Simulation summary

The reaction [C8H17S]* + HfCp(NMe2)3 → NMe2* + [C8H17S]Hf(C5H5)(NMe2)2 (HfCp(NMe2)3 = (cyclopentadienyl)tris(dimethylamido)hafnium) at a full inhibitor layer of 1-octanethiol (bound by OctSH + OH* → C8H17S* + H2O; 4.2 per nm²), less one molecule per cell, on a-HfO<sub>2</sub> (6.7 OH/nm²) (cell footprint 1.19 nm²) was studied in rev-vdW-DF2//r2SCAN+rVV10 (remark: not checked against measurements; one patch of a glass that a learned potential made), where its energy change of reaction from isolated reactants to adsorbed products equals -0.34 eV.
The reaction SiMe2Cl2 → SiMe2Cl* + Cl* (SiMe2Cl2 = dichlorodimethylsilane) on clean Cu(111) (cell footprint 0.88 nm²) was studied in optB88-vdW//r2SCAN+rVV10 (remark: not checked against measurements), where its energy change of reaction from isolated reactants to adsorbed products equals -0.72 eV.
Within r2SCAN+rVV10, the reaction Mo(CO)6 → Mo(CO)5* + CO* on TiN(100) (clean surface) (cell footprint 1.16 nm²) (remark: not checked against measurements) is found to have a ΔE, separated reactants → adsorbed products, annealed surface of -2.49 eV.
Within HSE06-D3(BJ)//r2SCAN+rVV10, the reaction Mo(NtBu)2(NMe2)* + H2 → MoH(NtBu)(NHtBu)(NMe2)* on amorphous MoO3 with 4.1 OH per nm² (a model of molybdenum's native oxide), carrying the product of O-H* + Mo(NtBu)2(NMe2)2 → O-Mo(NtBu)2(NMe2)* + HNMe2 (1.46 nm² cell) (remark: not checked against measurements; one patch of a glass that a learned potential made) is found to have an energy change of reaction from isolated reactants to adsorbed products of -0.46 eV.
The reaction O-H* + Ru(EtCp)2 → O-Ru(EtCp)* + EtCpH (Ru(EtCp)2 = bis(ethylcyclopentadienyl)ruthenium) at a full inhibitor layer of (dimethylamino)trimethylsilane (bound by SiMe3(NMe2) + H* → SiC3H9* + C2H7N; 2.8 per nm²), less one molecule per cell, on wurtzite-phase ZnO(0001) hydroxylated to a coverage of 5.6 bridge-bonded OH per nm² (cell footprint 1.44 nm²) was studied in rev-vdW-DF2//r2SCAN+rVV10 (remark: not checked against measurements; the polar slab has an unscreened field), where its energy change of reaction from isolated reactants to adsorbed products equals 1.15 eV.
The reaction SiMe2(NMe2)2 → C6H17N2Si* + H* (by C-H scission, with the H going to the surface's N; SiMe2(NMe2)2 = bis(dimethylamino)dimethylsilane) on clean c-TaN(100), distorted (cell footprint 1.54 nm²) was studied in RPBE//r2SCAN+rVV10 (remark: not checked against measurements; a structure isn't fully relaxed; its electronic state is in doubt; the ideal slab's distortion is peculiar to this cell), where its energy change of reaction from isolated reactants to adsorbed products equals 0.84 eV.
The reaction MoF6 → MoF5* + F* (with one of the surface's O pulled off it and onto the Mo) on a-InGaZnO<sub>4</sub> (6.9 OH/nm²) (cell footprint 1.16 nm²) was studied in HSE06-D3(BJ)//r2SCAN+rVV10 (remark: not checked against measurements; one patch of a glass that a learned potential made; other bonds change too; the slab has a lower form), where its energy change of reaction from isolated reactants to adsorbed products equals -2.48 eV.
Within r2SCAN+rVV10, the reaction Si-H* + Hf(NEtMe)4 → Si-NEtMe* + HfH(NEtMe)3 (Hf(NEtMe)4 = tetrakis(ethylmethylamido)hafnium) on H/Si<sub>0.5</sub>Ge<sub>0.5</sub>(100)-(2×1) (two H per dimer, one on each atom) (cell footprint 1.22 nm²) (remark: not checked against measurements; one random arrangement of the alloy) is found to have an energy change of reaction from isolated reactants to adsorbed products of -0.46 eV, a reaction energy to the fully separated products, referenced to the separated reactants of 0.34 eV and a product desorption energy of 0.80 eV.
Within rev-vdW-DF2//r2SCAN+rVV10, the reaction N-H* + Mo(PhEt)2 → N-Mo(PhEt)(PhEt·H)* (Mo(PhEt)2 = bis(ethylbenzene)molybdenum) on β-Si<sub>3</sub>N<sub>4</sub>(0001) with 6.0 × 10¹⁴ cm⁻² OH and 6.0 × 10¹⁴ cm⁻² NH (cell footprint 1.50 nm²) (remark: not checked against measurements; a structure isn't fully relaxed; the path runs on past a lower product; the slab has a lower form) is found to have an energy change of reaction from isolated reactants to adsorbed products of 3.86 eV.
The reaction Ge-H* + HfCl4 → Ge-HfCl3* + HCl on germanium (100) surface, 2×1 dimer reconstruction, with one hydrogen atom on each dimer atom (cell footprint 1.28 nm²) was studied in optB88-vdW//r2SCAN+rVV10 (remark: not checked against measurements), where its energy change of reaction from isolated reactants to adsorbed products equals 0.58 eV, its reaction energy to the fully separated products, referenced to the separated reactants equals 1.00 eV and its product desorption energy equals 0.41 eV.
The reaction MoO(OH)(acac)2* + H2 → (MoO(OH)(acac)2·H2)* (with its H-H bond parted) on AlN(0001), with NH2 on three in four of the top Al atoms and NH3 on the rest, carrying the product of N-H* + MoO2(acac)2 → N-MoO(OH)(acac)2* (cell footprint 1.00 nm²) was studied in optB88-vdW//r2SCAN+rVV10 (remark: not checked against measurements; its electronic state is in doubt; the path was followed in a higher electronic state; the polar slab has an unscreened field; the precursor's own reaction is doubtful; the reference surface relaxed to a lower form), where its energy change of reaction from isolated reactants to adsorbed products equals 0.20 eV.
Within rev-vdW-DF2//r2SCAN+rVV10, the reaction O-[C3H9Si]* + Y(MeCp)3 → O-Y(MeCp)2* + [C3H9Si]MeCp (Y(MeCp)3 = tris(methylcyclopentadienyl)yttrium) at a full inhibitor layer of (dimethylamino)trimethylsilane (bound by SiMe3(NMe2) + H* → SiC3H9* + C2H7N; 2.8 per nm²), less one molecule per cell, on a-SiO<sub>2</sub> (4.1 OH/nm²) (cell footprint 1.45 nm²) (remark: not checked against measurements; one patch of a glass that a learned potential made; the slab has a lower form) is found to have an energy change of reaction from isolated reactants to adsorbed products of 0.52 eV and a reaction energy to the fully separated products, referenced to the separated reactants of 0.22 eV.
Within rev-vdW-DF2//r2SCAN+rVV10, the reaction Ru(C5H5)(CO)2* + H2 → RuH(CO)2* + CpH on amorphous Ta2O5 with 4.7 OH per nm², carrying the product of O-H* + RuCpEt(CO)2 → O-Ru(C5H5)(CO)2* + C2H6 (1.27 nm² cell) (remark: not checked against measurements; one patch of a glass that a learned potential made; the slab has a lower form) is found to have a reaction energy to the fully separated products, referenced to the separated reactants of 1.00 eV.
The reaction Co(CO)3(NO) → Co(CO)2(NO)* + CO* on bare Ru(0001) (1.01 nm² cell) was studied in r2SCAN+rVV10 (remark: not checked against measurements), where its ΔE, separated reactants → adsorbed products, annealed surface equals -4.21 eV.
The reaction MoO2(acac)2 → MoO(acac)2* + O* (MoO2(acac)2 = bis(acetylacetonato)dioxomolybdenum) at a full inhibitor layer of acetylacetone (enol) (bound by Hacac → C5H7O2* + ½ H2; 2.7 per nm²) on bare W(110) (1.48 nm² cell) was studied in rev-vdW-DF2//r2SCAN+rVV10 (remark: not checked against measurements; other bonds change too; the inhibitors move aside, over an unknown barrier), where its energy change of reaction from isolated reactants to adsorbed products equals -0.75 eV.
Within r2SCAN+rVV10, the reaction C3H9Si* → CH3* + C2H6Si* at a full inhibitor layer of (diethylamino)trimethylsilane (bound by SiMe3(NEt2) → C4H10N* + SiC3H9*; 1.3 per nm²) on clean Mo(110) (cell footprint 1.54 nm²) (remark: this method missed its lab check on layers' densities and losses; the products may lie far above their lowest places) is found to have a reaction energy excluding product desorption of 0.04 eV.
Within rev-vdW-DF2//r2SCAN+rVV10, the reaction Mo(C6H6)2 → Mo(C6H6)* + C6H6 on a-TiO<sub>2</sub> (4.1 OH/nm²) (cell footprint 1.46 nm²) (remark: not checked against measurements; a structure isn't fully relaxed; its electronic state is in doubt; one patch of a glass that a learned potential made) is found to have an energy change of reaction from isolated reactants to adsorbed products of -0.17 eV.
The reaction Si-H* + MoOCl4 → Si-MoOCl3* + HCl on H-terminated Si(110) (one H per top-layer Si atom) (cell footprint 1.25 nm²) was studied in r2SCAN+rVV10 (remark: not checked against measurements), where its energy change of reaction from isolated reactants to adsorbed products equals 0.49 eV, its reaction energy to the fully separated products, referenced to the separated reactants equals 0.71 eV, its ΔE, separated reactants → separated products, annealed surface equals 0.45 eV and its product desorption energy equals 0.23 eV.
The reaction Hf(NEtMe)4 → Hf(NEtMe)3* + NEtMe* (Hf(NEtMe)4 = tetrakis(ethylmethylamido)hafnium) on amorphous Al2O3 with 7.2 F per nm² (2.22 nm² cell) was studied in ωB97M-V//r2SCAN+rVV10 (remark: not checked against measurements; one patch of a glass that a learned potential made; the slab has a lower form), where its ΔE, separated reactants → adsorbed products, annealed surface equals -4.15 eV.
The reaction [C6H6N]* + MoO2Cl2 → Cl* + [C6H6N]MoO2Cl at a full inhibitor layer of aniline (bound by aniline → C6H6N* + ½ H2; 3.0 per nm²) on clean Rh(111) (cell footprint 0.99 nm²) was studied in r2SCAN+rVV10 (remark: not checked against measurements; r2SCAN+rVV10's magnetism here may be an artefact), where its energy change of reaction from isolated reactants to adsorbed products equals -0.28 eV.
Within HSE06-D3(BJ)//r2SCAN+rVV10, the reaction O-H* + MoO2Cl2 → O-MoO2Cl* + HCl at a full inhibitor layer of 3-hexyne (bound by hexyne + H* → C6H11*; 2.8 per nm²), less one molecule per cell, on wz-CoO(0001) with 5.7 bridging OH nm⁻², as a model of the native oxide on cobalt (cell footprint 1.40 nm²) (remark: not checked against measurements; other bonds change too) is found to have an energy change of reaction from isolated reactants to adsorbed products of -1.72 eV and a reaction energy to the fully separated products, referenced to the separated reactants of -1.78 eV.
Within r2SCAN+rVV10, the reaction MoCl5 → MoCl4* + Cl* at a full inhibitor layer of trimethoxy(propyl)silane (bound by Si(nPr)(OMe)3 + H* → SiC5H13O2* + CH4O; 2.0 per nm²) on W native oxide, modeled as a-WO<sub>3</sub> with 4.1 OH/nm² (cell footprint 1.46 nm²) (remark: not checked against measurements; one patch of a glass that a learned potential made) is found to have an energy change of reaction from isolated reactants to adsorbed products of -0.48 eV.
Within r2SCAN+rVV10, the reaction MoO2Cl2 → MoO2Cl* + Cl* at a full inhibitor layer of (dimethylamino)trimethylsilane (bound by SiMe3(NMe2) → SiC5H14N* + ½ H2; 1.9 per nm²) on clean Ir(111) (cell footprint 1.59 nm²) (remark: not checked against measurements; the inhibitors move aside, over an unknown barrier) is found to have an energy change of reaction from isolated reactants to adsorbed products of -1.57 eV.
The reaction MoCl5 → MoCl4* + Cl* at a full inhibitor layer of butanethiol (bound by BuSH → C4H9S* + H*; 4.4 per nm²) on bare Pnma-NiSi(010) (b < a, c) (cell footprint 1.13 nm²) was studied in r2SCAN+rVV10 (remark: not checked against measurements; other bonds change too; the slab has a lower form), where its energy change of reaction from isolated reactants to adsorbed products equals -0.89 eV.